DFT results

Formula & Space group & System & Theory & Remark & Result \\
\hline
clean Si(001)-2×1 & - & band of the rock of SiH2 bonded to Si (mixed with the wag of SiH2 bonded to Si; one mode per cell) at the reacting site after the step Si2H6(g) → Si2H5* + H* (at the two atoms of one dimer (bare Si and bare Si)), 2.4 nm² cell & PBEsol & not checked against measurements; the product may have lower forms & IIR per cell (E ⊥ surface) 11 km/mol \\
elementary step CCHC* → CHC* + C* over Ru(0001) in the presence of 3.9 preadsorbed O* per nm² & - & supercell area of 1.02 nm² & harmonic transition-state theory on r2SCAN+rVV10//rev-vdW-DF2 & the same calculation in rev-vdW-DF2 missed its lab check on clean surfaces' barriers; the barrier may be too high, as the path starts above the reactants' lowest state & log10 k_fwd (s⁻¹) at 200 °C -1.0; log10 k_fwd (s⁻¹) at 300 °C 1.6; log10 k_fwd (s⁻¹) at 400 °C 3.4; log10 of the reverse rate constant in s⁻¹ at 300 °C, per site at unit coverages 4.2 \\
a free-standing (-101) film of 7 cation layers cut from monoclinic (P21/c) HfO2 & - & bare & r2SCAN+rVV10 & this method missed its lab check & percent change in the distance between cation planes 1 and 2 with respect to the bulk (counting inward from each surface and averaging the two) -9.4 %; percent change in the distance between cation planes 2 and 3 with respect to the bulk (counting inward from each surface and averaging the two) -1.2 %; percent change in the distance between cation planes 3 and 4 with respect to the bulk (counting inward from each surface and averaging the two) 0.2 % \\
AlCl3 adsorbed on α-quartz SiO2(10-10) with 7.6 vicinal silanols per nm² & - & coverage 0.76 per nm², intact & HSE06-D3//r2SCAN+rVV10 & the same calculation in r2SCAN+rVV10 missed its lab check; counts from the monomer, though the vapour can be largely dimers & E_ads (negative for stable adsorption) -1.82 eV \\
In-Ga-Zn oxide (amorphous, 1:3:2 metal atomic ratio) & - & Ga atom (neighbours O at 1.82, 1.83 and 1.84 Å; nearest metal Ga at 2.67 Å; 1.9 Å from the defect) with the most spin in its sphere at an O vacancy (charge +1; the missing O was bonded to 2 Ga and 1 Zn; nearest metals Ga at 1.9 Å, Ga at 1.9 Å, Zn at 2.8 Å, Ga at 3.2 Å and Ga at 3.3 Å) & r2SCAN & a learned potential made the glass; this form is never the stable one in HSE06 & local s spin magnetization inside the PAW sphere 0.055 electrons; p component of the local spin magnetization in the PAW sphere 0.094 electrons; l = 2 spin population in the atom's PAW augmentation sphere 0.015 electrons \\
melt-quenched amorphous InGaZnO4 (quench rate 270 K/ps) & - & O atom (bonded to 1 In and 2 Zn at 1.87 to 2.05 Å), pristine structure from quench run 6 & HSE06 on r2SCAN geometries & such values missed their lab check; a learned potential made the glass & ¹⁷O quadrupolar coupling constant C_Q 3.99 MHz \\
NH2/NH-terminated β-Si3N4(0001) with 6.0 NH2 nm⁻² and 6.0 NH nm⁻² & - & surface N atom (bonded to H and Si, and to Si of the adsorbate; donating an H bond to N; 0.1 Å below the adsorbate-free surface's top heavy atom) beside the adsorbed product of the step N-H* + SiCl4 → N-SiCl3* + HCl, adsorbed at a surface density of 0.67 × 10¹⁴ per cm² & r2SCAN ΔSCF on r2SCAN+rVV10 geometries & its lab check passed, but had no case like this; the product may have lower forms & nitrogen 1s ionisation energy referred to the adsorbate-free surface's vacuum level after calibration against a single measured line 401.68 eV; EB(N 1s) − EB(substrate N 1s) 1.26 eV; ΔBE_initial(N 1s) vs. substrate peak 0.87 eV; final-state term of ΔEB(N 1s) relative to the substrate peak 0.39 eV \\
4H-silicon carbide & P63mc, #186 & Ta atom occupying a C lattice site, at the 2a Wyckoff position, CN = 4 (Si), d_avg = 1.89 Å, growth conditions most favourable for incorporation, Δμ(Ta) = -0.98 eV, Δμ(C) = -0.39 eV, zero = pure element & r2SCAN with HSE06 band edges + a polaron self-interaction correction & not converged with the cell's size; not checked against measurements & defect formation energy of the 0 charge state for EF at the valence band edge 10.13 eV \\
AlH2(acac) adsorbed on Al/Rh-terminated RhAl(110) & - & acac: acetylacetonate & detailed balance with unit sticking on optB88-vdW//rev-vdW-DF2 & the same calculation in rev-vdW-DF2 missed its lab check on binding energies & log10 k_des (s⁻¹) at 200 °C -14.2; log10 k_des (s⁻¹) at 300 °C -8.7; log10 k_des (s⁻¹) at 400 °C -4.8 \\
isolated slab with 6 metal-atom layers built from bulk non-polar Pbcn ZrO2 in the (001) orientation & - & top and bottom surfaces each with 2 H2O added per 28 Å², Miller indices of the 5.0 × 5.6 × 5.2 Å cell & r2SCAN on r2SCAN+rVV10 geometries & not checked against measurements; the Pbcn crystal isn't quite a minimum; it may have no barrier to the lower form; only metastable & relative energy ΔE taking the bulk m-phase (P21/c) and isolated H2O at 0 K as zero 54.7 meV per cation \\
an O vacancy near the interface of nitrided SiO2 on the polar faces of 4H-SiC & - & 1.5 Å into the amorphous SiO2 from interface 2, the C face, (000-1), of 4H-SiC against nitrided SiO2, at a site bonded to 2 Si, Fermi level at the VBM of 4H-SiC, against O2 molecules & HSE06 & one site in one model; not checked against measurements & E_form(q = +2) 4.45 eV; E_form(q = +1) 5.22 eV; E_form(q = 0) 5.69 eV \\
I-transfer step from adsorbed MoO2I to the Mo(321) surface, MoO2I* → MoO2* + I* & - & - & harmonic transition-state theory on r2SCAN+rVV10//rev-vdW-DF2 & the same calculation in rev-vdW-DF2 missed its lab check on barriers & log10 k_fwd (s⁻¹) at 200 °C 11.1; log10 k_fwd (s⁻¹) at 300 °C 11.3; log10 k_fwd (s⁻¹) at 400 °C 11.4; log10 of the reverse rate constant in s⁻¹ at 300 °C, per site at unit coverages 2.8 \\
gaseous TeOCl & - & name: chlorooxotellurium & CCSD(T)//ωB97X-D3(BJ) & a ground state's spin is unsure & electron affinity (adiabatic) 2.25 eV \\
gas-phase reaction HfEt4 + H2S → HfEt3(SH) + C2H6 & - & - & transition-state theory on ωB97M-V//PBE0-D3(BJ) & not checked against measurements; the barrier from the reactants' complex may be much higher & log10 of the effective first-order rate constant in s⁻¹ for 100 Pa of coreactant at 200 °C 0.0; log10 of the effective first-order rate constant in s⁻¹ for 100 Pa of coreactant at 300 °C 0.3; log10 of the effective first-order rate constant in s⁻¹ for 100 Pa of coreactant at 400 °C 0.5 \\
disordered RuO2 layer on Ru(0001), with 3.8 OH per nm² (a model of ruthenium's native oxide) & - & inhibitor layer of bis(dimethylamino)dimethylsilane (bound by SiMe2(NMe2)2 + H* → SiC4H12N* + C2H7N), 0.6 molecules per nm² in a 1.57 nm² surface cell & r2SCAN+rVV10 & one patch of a glass that a learned potential made & work function 4.71 eV \\